{"compound": "the reaction cyclo[CH2CH2CH2CHCHCH]* → chd* + H* on Mo(110)", "system": "chd: 1,3-cyclohexadiene", "method": "RPBE//rev-vdW-DF2", "intrinsic activation energy of the surface step, from the adsorbed reactant [eV]": 0.44}
{"compound": "wurtzite GaN", "space_group": "P63mc", "system": "Si on Ga's site next to a vacancy of Ga, charge +1, spin 3/2, about C1 symmetry, nucleus: Ga with 4 N at 1.92 to 1.98 Å, 4.75 Å from the atom with the most spin", "method": "hybrid DFT (HSE06)", "remark": "a state with opposed spins is lower; the ground state is unsure", "e²qQ/h for ⁶⁹Ga [MHz]": -15.2, "EFG asymmetry parameter η": 0.39, "spin density integrated over the atom's Voronoi cell [electrons]": -0.006, "N_s↑ − N_s↓ in the atom's PAW sphere [electrons]": -0.006, "integrated p spin density inside the atomic PAW sphere [electrons]": -0.012, "d-orbital spin population in the atom's PAW sphere [electrons]": 0.008}